DFT results

amorphous SiOCN (hydrogen content 11 at.%, cell composition Si<sub>40</sub>O<sub>40</sub>N<sub>18</sub>C<sub>10</sub>H<sub>14</sub>), reaction Si-N + CH3OH → Si-OCH3 + H-N of one molecule with one Si-N bond, a single 1.72 Å bond taken as typical, Si under attack has 2 Si–O and 2 Si–N bonds, leaving N bridges 3 Si with angles of 122° and 127° to the attacked bond
functional: rev-vdW-DF2 on r²SCAN+rVV10 geometries
remark: the same calculation in r2SCAN+rVV10 missed its lab check on reaction energies; the glass is a bond-switching model; other bonds change too; the attacked bond doesn't fully break
E(product) − E(empty glass) − E(free molecule): 1.06 eV

Co(CO)<sub>3</sub>(NO)(ads) → Co(CO)<sub>2</sub>(NO)(ads) + CO(ads) on mixed-terminated (Co/Si) CoSi<sub>2</sub>(110)
functional: r²SCAN+rVV10//rev-vdW-DF2
remark: this method puts whole depositions too far uphill; a bond is so stretched that an adsorbate may be little more than its pieces; a ligand is bound by another atom than usual
ΔE<sub>rxn</sub> (species adsorbed separately): -0.70 eV

reaction Ru(acac)2* → Ru(acac)* + acac* on Al/Ru-terminated RuAl(110), acac: acetylacetonate
functional: r²SCAN+rVV10//rev-vdW-DF2
remark: this method puts whole depositions too far uphill; the slab's lower magnetic state isn't used
ΔE<sub>rxn</sub> (species adsorbed separately): -0.15 eV

Re(0001) at a terrace loading of 5.7 Cl/nm², etch step *ReO3 + *Cl → ReO3Cl(g) (the Re is an adatom, and takes Cl from the terrace), lateral cell area of 1.05 nm²
functional: rev-vdW-DF2//r²SCAN+rVV10
remark: not checked against measurements
energy change of reaction through to fully separated products: 3.45 eV
reaction energy to the most stable adsorbed product state found: 0.64 eV
energy cost of releasing the gaseous product from its lowest adsorbed form found: 2.81 eV

Al(CH<sub>3</sub>CH(CH<sub>2</sub>)CH<sub>3</sub>)(Cp)* → Al(Cp)* + CH<sub>3</sub>CH(CH<sub>2</sub>)CH<sub>3</sub>* at the Al-terminated Ni<sub>2</sub>Al<sub>3</sub>(10-11) surface
functional: r²SCAN+rVV10//rev-vdW-DF2
remark: this method puts whole depositions too far uphill
ΔE<sub>rxn</sub> (species adsorbed separately): -0.33 eV

elementary step CH<sub>3</sub>CHCHC* → CH<sub>2</sub>CHCHC* + H* on the Al/Cu-terminated η2-CuAl(001) surface, with cell axes ordered b < c < a
functional: rev-vdW-DF2
remark: not checked against measurements
ΔE<sub>rxn</sub> (species adsorbed separately): 0.03 eV

reaction Al(CH3)2(Cp)* → Al(CH3)(Cp)* + CH3* on Al-terminated NiAl(100)
functional: rev-vdW-DF2
remark: this method puts whole depositions too far uphill; an adsorbate's ring lies on the surface, and has nearly left its metal
ΔE<sub>rxn</sub> (species adsorbed separately): -0.29 eV

fluorinated β-Ga2O3(010), with 11.6 F per nm², ligand transfer F* + NbCl5 → Cl* + NbFCl4, which hands Cl to a top Ga atom (originally bonded to 3 F and 2 O), 1.37 nm² cell
functional: RPBE//r²SCAN+rVV10
remark: not checked against measurements; the ligand ends on another atom; the surface is metastable, as it has a lower form
ΔE<sub>reaction</sub>, most strongly bound state found to noninteracting products: 0.31 eV

the reaction CCCHCHCO* → CHCHCC* + CO* on Ir(100)
functional: rev-vdW-DF2
remark: not checked against measurements
ΔE<sub>rxn</sub> (species adsorbed separately): -0.86 eV

fluorinated m-ZrO<sub>2</sub>(-111) with 18.0 F/nm², ligand transfer F* + SnCl4 → Cl* + SnFCl3, which hands Cl to a top Zr atom (originally bonded to 5 F and 3 O), lateral cell area of 1.33 nm²
functional: HSE06-D3(BJ)//r²SCAN+rVV10
remark: not checked against measurements; the ligand ends on another atom; the starting site has a lower form; the surface is metastable, as it has a lower form
ΔE<sub>reaction</sub>, most strongly bound state found to noninteracting products: 1.40 eV

reaction Hf(N(CH3)2)3(Cp)* + H* → Hf(N(CH3)2)2(Cp)* + HN(CH3)2* on Si-terminated HfSi(210) (axes b < c < a)
functional: r²SCAN+rVV10//rev-vdW-DF2
remark: this method puts whole depositions too far uphill
ΔE<sub>rxn</sub> (species adsorbed separately): -2.07 eV

amorphous SiO2 with 4.1 OH per nm², etch step (*O)3SiF + HCl(g) + NH3(g) → (*O)2SiClF + *OH + NH3(g) (HCl breaking the Si-O back bond, with NH3 as the proton's relay), at the Si that starts bonded to F at 1.58, O at 1.60, O at 1.61 and O at 1.63 Å, whose 1.63 Å bond breaks, 1.45 nm² cell
functional: HSE06-D3(BJ)//r²SCAN+rVV10
remark: not checked against measurements; one patch of a glass that a learned potential made; one site of one small amorphous model; the reference surface relaxed to a lower form; the surface is metastable, as it has a lower form
overall reaction energy (isolated reactants to isolated products): -0.73 eV
energy of the separated products relative to the separated reactants for the best site found: -0.79 eV
relative energy of the adsorbed product state (separated reactants = 0): -1.69 eV
energy required to desorb the volatile reaction product: 0.96 eV

amorphous Si2N2O, reaction Si-O + CH3OH → Si-OCH3 + H-O of one molecule with one Si-O bond, at one 1.64 Å bond picked as typical, with the attacked Si bonded to 1 O and 3 N, and the leaving O to 2 Si at an angle of 114° to the bond
functional: r²SCAN on r²SCAN+rVV10 geometries
remark: the same calculation in r2SCAN+rVV10 missed its lab check on reaction energies; a learned potential made the glass; other bonds change too; the attacked bond doesn't fully break
E(product) − E(empty glass) − E(free molecule): 3.08 eV

SiCl<sub>2</sub>N(C(CH<sub>3</sub>)(NCH<sub>3</sub>))(CH<sub>3</sub>)* → SiClN(C(CH<sub>3</sub>)(NCH<sub>3</sub>))(CH<sub>3</sub>)* + Cl* over NiSi(010), Ni/Si termination, axes b < a < c
functional: RPBE//rev-vdW-DF2
remark: not checked against measurements
ΔE<sub>rxn</sub> (species adsorbed separately): -0.45 eV

reaction CH<sub>2</sub>CCHNCH* → CH<sub>2</sub>CCHN* + CH* on Al/Cu-terminated θ-CuAl<sub>2</sub>(101)
functional: optB88-vdW//rev-vdW-DF2
remark: not checked against measurements; the surface itself rearranges
ΔE<sub>rxn</sub> (species adsorbed separately): -0.39 eV

TiSi<sub>2</sub>(131) surface step SiF<sub>3</sub>CH<sub>3</sub>(ad) → SiF<sub>2</sub>CH<sub>3</sub>(ad) + F(ad) (Strukturbericht C54, Si/Ti-terminated, cell edges a < b < c)
functional: r²SCAN+rVV10//rev-vdW-DF2
remark: not checked against measurements
ΔE<sub>rxn</sub> (species adsorbed separately): -1.01 eV